Calculated properties

Calculations on CdSnSSe (Pmm2) with r²SCAN yield a density of states N(E) averaged over approximately EF ± 0.2 eV of 0.187 states/eV per atom.